Relaxed structures from a DFT study of a neutral Te atom on Si's site in clean Si(001)-2×1, strained by +1.5% in its plane

They can include metastable forms and reference structures, such as a clean host or a free molecule. Learned potentials proposed many of the starting structures, and made any amorphous part.

A slab (H32Si223Te), relaxed in r2SCAN+rVV10 with the first 64 atoms held:
256
Lattice="15.6054 0 0 0 15.6054 0 0 0 30" pbc="T T F"
H 1.144 1.951 6
H 2.758 1.951 6
H 5.045 1.951 6
H 6.659 1.951 6
H 8.946 1.951 6
H 10.56 1.951 6
H 12.848 1.951 6
H 14.462 1.951 6
H 1.144 5.852 6
H 2.758 5.852 6
H 5.045 5.852 6
H 6.659 5.852 6
H 8.946 5.852 6
H 10.56 5.852 6
H 12.848 5.852 6
H 14.462 5.852 6
H 1.144 9.753 6
H 2.758 9.753 6
H 5.045 9.753 6
H 6.659 9.753 6
H 8.946 9.753 6
H 10.56 9.753 6
H 12.848 9.753 6
H 14.462 9.753 6
H 1.144 13.655 6
H 2.758 13.655 6
H 5.045 13.655 6
H 6.659 13.655 6
H 8.946 13.655 6
H 10.56 13.655 6
H 12.848 13.655 6
H 14.462 13.655 6
Si 0 1.951 6.955
Si 3.901 1.951 6.955
Si 7.803 1.951 6.955
Si 11.704 1.951 6.955
Si 0 5.852 6.955
Si 3.901 5.852 6.955
Si 7.803 5.852 6.955
Si 11.704 5.852 6.955
Si 0 9.753 6.955
Si 3.901 9.753 6.955
Si 7.803 9.753 6.955
Si 11.704 9.753 6.955
Si 0 13.655 6.955
Si 3.901 13.655 6.955
Si 7.803 13.655 6.955
Si 11.704 13.655 6.955
Si 0 0 8.3
Si 3.901 0 8.3
Si 7.803 0 8.3
Si 11.704 0 8.3
Si 0 3.901 8.3
Si 3.901 3.901 8.3
Si 7.803 3.901 8.3
Si 11.704 3.901 8.3
Si 0 7.803 8.3
Si 3.901 7.803 8.3
Si 7.803 7.803 8.3
Si 11.704 7.803 8.3
Si 0 11.704 8.3
Si 3.901 11.704 8.3
Si 7.803 11.704 8.3
Si 11.704 11.704 8.3
Si 1.951 0 9.639
Si 5.852 0 9.646
Si 9.753 0 9.639
Si 13.655 0 9.646
Si 1.951 3.901 9.639
Si 5.852 3.901 9.646
Si 9.754 3.901 9.639
Si 13.655 3.901 9.646
Si 1.95 7.803 9.639
Si 5.852 7.803 9.646
Si 9.753 7.803 9.639
Si 13.655 7.803 9.646
Si 1.951 11.704 9.639
Si 5.852 11.704 9.646
Si 9.753 11.704 9.639
Si 13.655 11.704 9.646
Si 1.95 1.95 10.979
Si 5.852 1.951 10.992
Si 9.754 1.951 10.979
Si 13.655 1.951 10.993
Si 1.95 5.852 10.979
Si 5.852 5.852 10.992
Si 9.754 5.852 10.979
Si 13.655 5.852 10.992
Si 1.95 9.753 10.979
Si 5.852 9.753 10.992
Si 9.754 9.754 10.979
Si 13.655 9.753 10.993
Si 1.951 13.655 10.979
Si 5.852 13.655 10.992
Si 9.753 13.654 10.979
Si 13.655 13.655 10.992
Si 0.008 1.95 12.33
Si 3.893 1.949 12.329
Si 7.811 1.95 12.329
Si 11.696 1.95 12.33
Si 0.008 5.851 12.33
Si 3.893 5.853 12.328
Si 7.811 5.851 12.328
Si 11.696 5.853 12.33
Si 0.008 9.754 12.33
Si 3.893 9.754 12.329
Si 7.811 9.755 12.329
Si 11.696 9.754 12.33
Si 0.008 13.655 12.328
Si 3.894 13.655 12.328
Si 7.81 13.654 12.328
Si 11.696 13.655 12.328
Si 0.012 -0.001 13.673
Si 3.892 -0.001 13.674
Si 7.817 -0.001 13.672
Si 11.696 -0.001 13.673
Si 0.007 3.901 13.674
Si 3.885 3.901 13.671
Si 7.813 3.901 13.672
Si 11.691 3.902 13.673
Si 0.013 7.802 13.673
Si 3.891 7.803 13.672
Si 7.819 7.803 13.671
Si 11.697 7.803 13.674
Si 0.009 11.705 13.673
Si 3.887 11.705 13.672
Si 7.812 11.705 13.674
Si 11.692 11.705 13.673
Si 1.947 3.9 15.042
Si 5.847 3.898 14.987
Si 9.75 3.9 15.042
Si 13.651 3.9 14.994
Si 1.954 7.804 15.042
Si 5.857 7.806 14.987
Si 9.757 7.804 15.042
Si 13.659 7.804 14.994
Si 1.948 11.708 15.041
Si 5.848 11.708 14.991
Si 9.752 11.709 15.041
Si 13.653 11.706 14.993
Si 1.952 15.601 15.041
Si 5.856 15.602 14.991
Si 9.756 15.602 15.041
Si 13.657 15.603 14.993
Si 5.85 1.949 16.322
Si 13.65 1.948 16.324
Si 5.852 5.852 16.315
Si 13.655 5.852 16.325
Si 5.853 9.755 16.322
Si 13.659 9.756 16.324
Si 5.852 13.655 16.331
Si 13.655 13.655 16.329
Si 1.94 1.947 16.393
Si 9.76 1.947 16.394
Si 1.943 5.852 16.396
Si 9.761 5.852 16.396
Si 1.944 9.757 16.394
Si 9.764 9.757 16.393
Si 1.949 13.654 16.401
Si 9.755 13.655 16.401
Si 3.934 1.928 17.694
Si 7.766 1.932 17.696
Si 11.742 1.946 17.71
Si 15.56 1.944 17.705
Si 3.942 5.853 17.693
Si 7.762 5.851 17.693
Si 11.745 5.851 17.71
Si 15.564 5.853 17.71
Si 3.938 9.772 17.696
Si 7.77 9.776 17.694
Si 11.75 9.76 17.705
Si 15.568 9.758 17.71
Si 3.939 13.655 17.709
Si 7.765 13.654 17.709
Si 11.742 13.656 17.709
Si 15.567 13.654 17.709
Si 3.923 3.894 19.021
Si 7.807 3.895 19.027
Si 15.552 3.896 19.042
Si 3.897 7.809 19.027
Si 7.781 7.81 19.022
Si 11.758 7.808 19.042
Si 11.774 3.899 19.052
Si 15.535 7.805 19.052
Si 3.969 11.708 19.059
Si 7.776 11.709 19.063
Si 11.776 11.707 19.054
Si 15.571 11.706 19.056
Si 3.928 15.601 19.062
Si 7.735 15.601 19.059
Si 11.738 15.603 19.056
Si 15.533 15.602 19.054
Si 1.944 3.882 20.281
Si 9.784 3.882 20.302
Si 1.92 7.821 20.302
Si 9.76 7.822 20.281
Si 1.972 11.709 20.288
Si 9.783 11.709 20.294
Si 1.921 15.6 20.294
Si 9.732 15.6 20.289
Si 5.868 3.709 20.39
Si 5.836 7.995 20.39
Si 13.672 3.897 20.514
Si 13.638 7.806 20.514
Si 5.878 11.721 20.511
Si 13.678 11.709 20.51
Si 5.826 15.588 20.51
Si 13.632 15.6 20.51
Si 1.938 1.944 21.599
Si 9.757 1.934 21.609
Si 1.886 5.842 21.555
Si 9.817 5.862 21.555
Si 1.946 9.77 21.608
Si 9.765 9.759 21.599
Si 1.952 13.653 21.604
Si 9.752 13.656 21.604
Si 5.844 1.906 21.946
Si 13.654 1.943 21.896
Si 13.654 5.852 21.897
Si 5.86 9.798 21.946
Si 13.655 9.761 21.896
Si 5.852 13.655 21.919
Si 13.655 13.655 21.903
Te 5.852 5.852 21.986
Si 0.109 1.845 23.115
Si 7.935 1.837 23.134
Si 3.752 2.041 23.124
Si 11.597 2.03 23.118
Si 11.603 5.773 23.124
Si 0.1 5.932 23.124
Si 0.107 9.675 23.118
Si 7.952 9.663 23.125
Si 3.768 9.867 23.133
Si 11.595 9.86 23.115
Si 3.783 13.55 23.126
Si 11.589 13.564 23.119
Si 0.115 13.746 23.119
Si 7.921 13.76 23.126
Si 3.477 5.706 23.279
Si 8.226 5.998 23.278
Si 0.994 11.709 23.832
Si 8.801 11.719 23.822
Si 2.903 15.59 23.822
Si 10.709 15.602 23.832
Si 8.849 3.844 23.892
Si 0.963 3.885 23.853
Si 10.741 7.82 23.854
Si 2.854 7.86 23.891
Si 11.079 3.892 24.522
Si 0.624 7.813 24.521
Si 3.218 11.712 24.549
Si 11.022 11.71 24.513
Si 0.682 15.6 24.512
Si 8.486 15.597 24.548
Si 3.181 3.809 24.662
Si 8.522 7.894 24.662

A slab (H32Si223Te), relaxed in r2SCAN+rVV10 with the first 64 atoms held:
256
Lattice="15.6054 0 0 0 15.6054 0 0 0 30" pbc="T T F"
H 1.144 1.951 6
H 2.758 1.951 6
H 5.045 1.951 6
H 6.659 1.951 6
H 8.946 1.951 6
H 10.56 1.951 6
H 12.848 1.951 6
H 14.462 1.951 6
H 1.144 5.852 6
H 2.758 5.852 6
H 5.045 5.852 6
H 6.659 5.852 6
H 8.946 5.852 6
H 10.56 5.852 6
H 12.848 5.852 6
H 14.462 5.852 6
H 1.144 9.753 6
H 2.758 9.753 6
H 5.045 9.753 6
H 6.659 9.753 6
H 8.946 9.753 6
H 10.56 9.753 6
H 12.848 9.753 6
H 14.462 9.753 6
H 1.144 13.655 6
H 2.758 13.655 6
H 5.045 13.655 6
H 6.659 13.655 6
H 8.946 13.655 6
H 10.56 13.655 6
H 12.848 13.655 6
H 14.462 13.655 6
Si 0 1.951 6.955
Si 3.901 1.951 6.955
Si 7.803 1.951 6.955
Si 11.704 1.951 6.955
Si 0 5.852 6.955
Si 3.901 5.852 6.955
Si 7.803 5.852 6.955
Si 11.704 5.852 6.955
Si 0 9.753 6.955
Si 3.901 9.753 6.955
Si 7.803 9.753 6.955
Si 11.704 9.753 6.955
Si 0 13.655 6.955
Si 3.901 13.655 6.955
Si 7.803 13.655 6.955
Si 11.704 13.655 6.955
Si 0 0 8.3
Si 3.901 0 8.3
Si 7.803 0 8.3
Si 11.704 0 8.3
Si 0 3.901 8.3
Si 3.901 3.901 8.3
Si 7.803 3.901 8.3
Si 11.704 3.901 8.3
Si 0 7.803 8.3
Si 3.901 7.803 8.3
Si 7.803 7.803 8.3
Si 11.704 7.803 8.3
Si 0 11.704 8.3
Si 3.901 11.704 8.3
Si 7.803 11.704 8.3
Si 11.704 11.704 8.3
Si 1.951 0 9.639
Si 5.852 0 9.646
Si 9.753 0 9.639
Si 13.655 0 9.646
Si 1.95 3.901 9.639
Si 5.852 3.901 9.646
Si 9.753 3.901 9.639
Si 13.655 3.901 9.646
Si 1.951 7.803 9.639
Si 5.852 7.803 9.646
Si 9.754 7.803 9.639
Si 13.655 7.803 9.646
Si 1.951 11.704 9.639
Si 5.852 11.704 9.646
Si 9.753 11.704 9.639
Si 13.655 11.704 9.646
Si 1.95 1.951 10.979
Si 5.852 1.951 10.992
Si 9.754 1.95 10.979
Si 13.655 1.951 10.993
Si 1.95 5.852 10.979
Si 5.852 5.852 10.992
Si 9.754 5.852 10.979
Si 13.655 5.852 10.993
Si 1.95 9.754 10.979
Si 5.852 9.753 10.992
Si 9.754 9.753 10.979
Si 13.655 9.753 10.993
Si 1.951 13.654 10.979
Si 5.852 13.655 10.992
Si 9.753 13.655 10.979
Si 13.655 13.655 10.992
Si 0.008 1.95 12.33
Si 7.811 1.949 12.329
Si 3.894 1.95 12.329
Si 11.696 1.95 12.33
Si 0.008 5.852 12.33
Si 3.893 5.852 12.328
Si 7.811 5.852 12.328
Si 11.696 5.852 12.33
Si 0.008 9.754 12.33
Si 3.893 9.755 12.329
Si 7.81 9.754 12.329
Si 11.696 9.754 12.33
Si 0.008 13.654 12.328
Si 3.894 13.655 12.328
Si 7.81 13.654 12.329
Si 11.696 13.655 12.328
Si 3.887 0 13.672
Si 7.812 -0.001 13.674
Si 11.692 -0.001 13.673
Si 0.013 3.901 13.673
Si 3.891 3.901 13.672
Si 7.819 3.9 13.671
Si 11.697 3.901 13.674
Si 0.007 7.803 13.674
Si 3.885 7.804 13.671
Si 7.813 7.803 13.672
Si 11.691 7.803 13.673
Si 0.012 11.705 13.673
Si 3.892 11.705 13.674
Si 7.817 11.704 13.672
Si 11.695 11.706 13.673
Si 0.009 15.604 13.673
Si 1.954 3.9 15.042
Si 5.857 3.898 14.987
Si 9.757 3.899 15.042
Si 13.659 3.9 14.993
Si 1.947 7.804 15.042
Si 5.847 7.806 14.987
Si 9.75 7.804 15.042
Si 13.651 7.804 14.994
Si 1.953 11.708 15.041
Si 5.856 11.708 14.991
Si 9.756 11.708 15.041
Si 13.657 11.706 14.993
Si 1.948 15.602 15.041
Si 5.848 15.602 14.991
Si 9.751 15.601 15.041
Si 13.653 15.603 14.993
Si 5.853 1.949 16.322
Si 13.659 1.948 16.324
Si 5.852 5.852 16.314
Si 13.655 5.852 16.325
Si 5.85 9.755 16.323
Si 13.651 9.756 16.325
Si 5.852 13.655 16.331
Si 13.655 13.655 16.329
Si 1.944 1.947 16.394
Si 9.764 1.947 16.393
Si 1.943 5.852 16.396
Si 9.761 5.852 16.396
Si 1.94 9.757 16.394
Si 9.759 9.757 16.394
Si 1.95 13.655 16.402
Si 9.754 13.654 16.402
Si 3.938 1.932 17.696
Si 7.77 1.929 17.695
Si 11.749 1.943 17.705
Si 15.568 1.947 17.71
Si 3.943 5.85 17.692
Si 7.762 5.853 17.693
Si 11.745 5.852 17.709
Si 15.564 5.852 17.709
Si 3.933 9.775 17.695
Si 7.766 9.772 17.696
Si 11.742 9.757 17.71
Si 15.56 9.761 17.706
Si 3.94 13.653 17.71
Si 7.764 13.656 17.71
Si 11.742 13.653 17.709
Si 15.567 13.656 17.709
Si 3.898 3.895 19.027
Si 7.781 3.895 19.022
Si 11.758 3.896 19.042
Si 3.923 7.809 19.022
Si 7.806 7.809 19.027
Si 15.551 7.808 19.042
Si 15.571 -0.001 19.055
Si 15.536 3.899 19.051
Si 11.774 7.804 19.051
Si 3.928 11.708 19.063
Si 7.735 11.709 19.06
Si 11.738 11.705 19.056
Si 15.534 11.708 19.054
Si 3.969 15.601 19.059
Si 7.776 15.602 19.063
Si 11.776 15.602 19.054
Si 1.92 3.884 20.302
Si 9.76 3.883 20.281
Si 1.944 7.822 20.281
Si 9.784 7.821 20.302
Si 1.922 11.71 20.295
Si 9.732 11.71 20.289
Si 1.972 15.6 20.288
Si 9.782 15.601 20.294
Si 5.836 3.71 20.391
Si 5.868 7.993 20.391
Si 13.638 3.898 20.513
Si 13.671 7.806 20.513
Si 5.826 11.721 20.512
Si 13.632 11.709 20.509
Si 5.877 15.589 20.511
Si 13.678 15.6 20.509
Si 1.947 1.934 21.607
Si 9.765 1.945 21.599
Si 9.818 5.842 21.556
Si 1.885 5.863 21.556
Si 1.938 9.759 21.598
Si 9.757 9.77 21.608
Si 1.951 13.657 21.605
Si 9.752 13.654 21.605
Si 5.86 1.906 21.947
Si 13.655 1.943 21.894
Si 13.654 5.852 21.897
Si 5.843 9.797 21.947
Si 13.653 9.761 21.895
Si 5.851 13.655 21.92
Si 13.654 13.655 21.903
Te 5.852 5.852 21.989
Si 3.767 1.84 23.133
Si 11.595 1.846 23.114
Si 0.107 2.027 23.116
Si 7.952 2.04 23.126
Si 0.099 5.77 23.125
Si 11.605 5.933 23.125
Si 3.751 9.663 23.125
Si 11.596 9.676 23.117
Si 0.109 9.855 23.113
Si 7.936 9.864 23.134
Si 7.921 13.549 23.127
Si 0.113 13.562 23.12
Si 11.59 13.747 23.12
Si 3.782 13.762 23.127
Si 8.228 5.704 23.279
Si 3.475 6.001 23.28
Si 2.902 11.721 23.82
Si 10.71 11.71 23.832
Si 0.994 15.598 23.833
Si 8.801 15.589 23.822
Si 2.851 3.846 23.892
Si 10.744 3.887 23.858
Si 0.961 7.815 23.859
Si 8.852 7.858 23.892
Si 0.62 3.888 24.522
Si 11.082 7.814 24.522
Si 0.682 11.706 24.508
Si 8.486 11.71 24.548
Si 3.218 15.599 24.55
Si 11.023 15.602 24.513
Si 8.523 3.808 24.664
Si 3.181 7.896 24.666

A slab (H32Si223Te), relaxed in r2SCAN+rVV10 with the first 64 atoms held:
256
Lattice="15.6054 0 0 0 15.6054 0 0 0 30" pbc="T T F"
H 1.144 1.951 6
H 2.758 1.951 6
H 5.045 1.951 6
H 6.659 1.951 6
H 8.946 1.951 6
H 10.56 1.951 6
H 12.848 1.951 6
H 14.462 1.951 6
H 1.144 5.852 6
H 2.758 5.852 6
H 5.045 5.852 6
H 6.659 5.852 6
H 8.946 5.852 6
H 10.56 5.852 6
H 12.848 5.852 6
H 14.462 5.852 6
H 1.144 9.753 6
H 2.758 9.753 6
H 5.045 9.753 6
H 6.659 9.753 6
H 8.946 9.753 6
H 10.56 9.753 6
H 12.848 9.753 6
H 14.462 9.753 6
H 1.144 13.655 6
H 2.758 13.655 6
H 5.045 13.655 6
H 6.659 13.655 6
H 8.946 13.655 6
H 10.56 13.655 6
H 12.848 13.655 6
H 14.462 13.655 6
Si 0 1.951 6.955
Si 3.901 1.951 6.955
Si 7.803 1.951 6.955
Si 11.704 1.951 6.955
Si 0 5.852 6.955
Si 3.901 5.852 6.955
Si 7.803 5.852 6.955
Si 11.704 5.852 6.955
Si 0 9.753 6.955
Si 3.901 9.753 6.955
Si 7.803 9.753 6.955
Si 11.704 9.753 6.955
Si 0 13.655 6.955
Si 3.901 13.655 6.955
Si 7.803 13.655 6.955
Si 11.704 13.655 6.955
Si 0 0 8.3
Si 3.901 0 8.3
Si 7.803 0 8.3
Si 11.704 0 8.3
Si 0 3.901 8.3
Si 3.901 3.901 8.3
Si 7.803 3.901 8.3
Si 11.704 3.901 8.3
Si 0 7.803 8.3
Si 3.901 7.803 8.3
Si 7.803 7.803 8.3
Si 11.704 7.803 8.3
Si 0 11.704 8.3
Si 3.901 11.704 8.3
Si 7.803 11.704 8.3
Si 11.704 11.704 8.3
Si 1.951 0.001 9.638
Si 5.852 0 9.646
Si 9.753 0 9.638
Si 13.655 0 9.646
Si 1.951 3.901 9.639
Si 5.852 3.901 9.646
Si 9.754 3.901 9.639
Si 13.655 3.901 9.646
Si 1.95 7.803 9.639
Si 5.852 7.803 9.646
Si 9.753 7.803 9.639
Si 13.655 7.803 9.646
Si 1.951 11.703 9.638
Si 5.852 11.704 9.646
Si 9.754 11.704 9.638
Si 13.655 11.704 9.646
Si 1.951 1.951 10.98
Si 5.851 1.951 10.993
Si 9.753 1.951 10.979
Si 13.655 1.951 10.993
Si 1.951 5.852 10.978
Si 5.851 5.852 10.993
Si 9.753 5.852 10.979
Si 13.655 5.852 10.993
Si 1.951 9.753 10.98
Si 5.852 9.753 10.993
Si 9.753 9.754 10.979
Si 13.655 9.753 10.993
Si 1.951 13.655 10.975
Si 5.851 13.655 10.992
Si 9.753 13.655 10.978
Si 13.656 13.655 10.992
Si 7.811 1.95 12.329
Si 11.696 1.949 12.329
Si 0.008 1.951 12.331
Si 3.893 1.95 12.331
Si 0.009 5.852 12.329
Si 3.893 5.852 12.329
Si 7.811 5.852 12.329
Si 11.696 5.853 12.329
Si 0.008 9.754 12.331
Si 3.893 9.753 12.331
Si 7.811 9.755 12.329
Si 11.696 9.754 12.329
Si 0.011 13.655 12.327
Si 3.89 13.655 12.327
Si 7.811 13.654 12.327
Si 11.696 13.655 12.327
Si 11.696 -0.001 13.673
Si 0.011 3.902 13.675
Si 3.885 3.903 13.674
Si 7.81 3.901 13.673
Si 11.691 3.901 13.671
Si 0.016 7.801 13.674
Si 3.891 7.802 13.675
Si 7.816 7.803 13.671
Si 11.697 7.803 13.673
Si 0.013 11.706 13.672
Si 3.884 11.706 13.672
Si 7.811 11.705 13.673
Si 11.69 11.706 13.672
Si 0.018 15.603 13.672
Si 3.888 15.603 13.672
Si 7.816 15.604 13.671
Si 1.953 0 15.047
Si 1.948 3.901 15.047
Si 5.848 3.9 14.992
Si 9.75 3.898 15.04
Si 13.651 3.901 14.991
Si 1.954 7.802 15.047
Si 5.856 7.803 14.99
Si 9.757 7.807 15.04
Si 13.66 7.804 14.992
Si 1.949 11.704 15.047
Si 5.845 11.71 14.988
Si 9.751 11.709 15.041
Si 13.654 11.712 14.986
Si 5.853 15.598 14.986
Si 9.756 15.6 15.041
Si 13.662 15.599 14.988
Si 5.838 1.942 16.313
Si 13.666 1.945 16.315
Si 5.848 5.853 16.326
Si 13.66 5.851 16.326
Si 5.842 9.759 16.315
Si 13.669 9.762 16.313
Si 5.851 13.655 16.33
Si 13.656 13.655 16.33
Si 9.753 1.947 16.394
Si 1.95 1.951 16.404
Si 1.951 5.852 16.403
Si 9.754 5.852 16.39
Si 1.952 9.752 16.403
Si 9.754 9.757 16.394
Si 1.951 13.655 16.403
Si 9.753 13.655 16.404
Si 3.939 1.946 17.71
Si 7.75 1.925 17.685
Si 11.753 1.928 17.689
Si 15.565 1.949 17.711
Si 3.941 5.853 17.712
Si 7.769 5.853 17.699
Si 11.738 5.852 17.699
Si 15.566 5.851 17.712
Si 3.942 9.754 17.71
Si 7.754 9.777 17.688
Si 11.757 9.779 17.685
Si 15.568 9.757 17.711
Si 3.94 13.657 17.71
Si 7.764 13.654 17.711
Si 11.743 13.656 17.711
Si 15.567 13.652 17.71
Si 7.718 3.882 19.015
Si 11.813 3.884 19.023
Si 7.694 7.821 19.023
Si 11.789 7.823 19.016
Si 3.932 -0.001 19.059
Si 3.971 3.9 19.051
Si 15.57 3.901 19.056
Si 3.937 7.803 19.055
Si 15.537 7.804 19.052
Si 3.974 11.706 19.051
Si 7.765 11.706 19.061
Si 11.78 11.708 19.061
Si 15.574 11.704 19.059
Si 7.727 15.601 19.061
Si 11.742 15.603 19.062
Si 15.533 15.603 19.052
Si 9.764 3.656 20.137
Si 9.743 8.048 20.138
Si 1.923 -0.001 20.285
Si 1.974 3.897 20.284
Si 1.928 7.808 20.285
Si 1.979 11.706 20.284
Si 9.777 11.725 20.288
Si 9.73 15.585 20.287
Si 5.867 3.891 20.525
Si 13.683 3.889 20.529
Si 5.824 7.815 20.529
Si 13.64 7.814 20.526
Si 5.872 11.709 20.513
Si 13.684 11.707 20.518
Si 5.823 15.602 20.518
Si 13.635 15.601 20.514
Te 9.753 5.852 21.5
Si 1.948 1.949 21.594
Si 1.95 5.852 21.581
Si 1.953 9.757 21.593
Si 1.95 13.655 21.594
Si 9.754 13.655 21.607
Si 9.749 1.879 21.656
Si 9.758 9.826 21.657
Si 5.837 1.944 21.913
Si 13.667 1.938 21.911
Si 5.822 5.85 21.904
Si 13.685 5.854 21.905
Si 5.84 9.767 21.91
Si 13.67 9.76 21.914
Si 5.844 13.654 21.908
Si 13.663 13.655 21.908
Si 0.125 1.845 23.13
Si 7.895 1.853 23.143
Si 3.77 2.047 23.125
Si 11.607 2.027 23.132
Si 3.759 5.751 23.127
Si 0.142 5.95 23.127
Si 0.131 9.656 23.126
Si 7.898 9.678 23.133
Si 3.776 9.858 23.128
Si 11.612 9.853 23.143
Si 3.777 13.555 23.124
Si 11.594 13.561 23.115
Si 7.912 13.749 23.114
Si 0.124 13.751 23.124
Si 11.7 5.775 23.285
Si 7.806 5.93 23.284
Si 0.993 3.892 23.845
Si 2.907 7.81 23.841
Si 0.997 11.706 23.842
Si 8.79 11.715 23.824
Si 2.903 15.601 23.838
Si 10.717 15.595 23.825
Si 8.784 3.87 23.874
Si 10.723 7.835 23.874
Si 3.219 3.898 24.538
Si 11.023 3.872 24.547
Si 0.683 7.804 24.537
Si 8.484 7.833 24.546
Si 3.223 11.708 24.538
Si 11.012 11.716 24.513
Si 0.679 15.598 24.537
Si 8.496 15.595 24.511
